DFT results

Calculations on monoclinic YLu15O24 (space group C2, monoclinic) with HSE06 yield a theoretical band gap of 5.35 eV. Calculations on triclinic Ga2Zn4Mg (space group P-1, triclinic) with r2SCAN yield a R(450 nm) of 78 %, a R(550 nm) of 79 %, a R(633 nm) of 78 % and a R(650 nm) of 78 %.